First-principles data

Task: estimate the DFT (PBEsol) result for a tetragonal Ni4Cu3Zn(100) slab (I4/mmm, #139) (film 4.0 angstroms in thickness) (remark: doubtful).
Answer: density of states within about 0.2 eV of the Fermi level 1.396 states/eV per atom